{"compound": "O interstitial near the amorphous Al2O3/amorphous SiO2 interface", "system": "2.0 Å into the amorphous Al2O3 from interface 1, bonded to 1 Al + 1 O at charge +1, bonded to 3 Al at charge -2", "method": "TASK", "remark": "one site in one model; shallow levels aren't counted; includes a wider rearrangement of the stack; its depth differs with its charge", "lowest-formation-energy charge state with the Fermi level at the valence band edge of amorphous Al2O3 [e]": 0.00, "thermodynamically stable charge state for E_F at the a-Al2O3 CBM [e]": -2}